First-principles data

GeSi3 (R3m, no. 160), (0001) plane strained biaxially by -2.4% by GFN1-xTB (tight binding) => E_strain 14.81 meV atom⁻¹, mean in-plane stress (negative in compression) -4.527 GPa
CsInHf2O6 (P4/mmm, no. 123), under an applied pressure of 3 GPa by PBE => cell parameter a 4.146 Å, lattice constant c 8.143 Å, D_calc 8.314 g/cm^3, average nearest-neighbor distance 2.200 Å, minimum first-shell coordination distance d_min of O 1.976 Å, longest O–neighbour distance in the first coordination sphere 2.095 Å
KRbY2Cd2As4 (Cm), -1.5% biaxial strain in the (001) plane by PBEsol => cell parameter a 14.75 Å, unit-cell edge length b 4.065 Å, lattice constant c 8.634 Å, D_calc 5.306 g/cm^3, average nearest-neighbor distance 2.845 Å, minimum first-shell coordination distance d_min of Rb 3.334 Å
TaMoSe4, 2D slab by WC => calculated energy band gap 0.0 eV
Sn3PtS7Se (R3m, no. 160), +1% uniaxial deformation along [0001] by PBEsol (remark: doubtful) => mean high-frequency relative permittivity 8.275, direction-averaged n(0) 2.877
In2GaAlN4 (Cm), +1.6% biaxial strain in the (001) plane by GFN1-xTB (tight binding) => E_strain 3.226 meV atom⁻¹, mean in-plane stress (negative in compression) 2.139 GPa
MgCdZnO3 (Cm, no. 8), (001) plane strained biaxially by +1% by MACE-MPA-0 (machine-learned potential) => volume 14 Å3/atom
Mn2VPb2O8 (P2_1/m, no. 11) by PBE+U => E_f -1.8 eV per atom